According to MACE-MPA-0 (machine-learned potential), Hg4S2SeTe (Cm) has a lowest optical-branch frequency at the BZ center (negative for an imaginary mode) of 19.22 cm-1.
At the DFT-PBEsol level, the tin carbide Sn7C (Pm) shows a lowest optical-branch frequency at the BZ center (negative for an imaginary mode) of 17.96 cm-1.
At the DFT-r2SCAN level, HfTiMnPt intermetallic (P4mm) shows a lowest optical-branch frequency at the BZ center (negative for an imaginary mode) of 114.5 cm-1.
At the DFT-r2SCAN level, Ga2Al3Bi5 intermetallic (I-4m2) shows a lowest optical-branch frequency at the BZ center (negative for an imaginary mode) of 34.99 cm-1.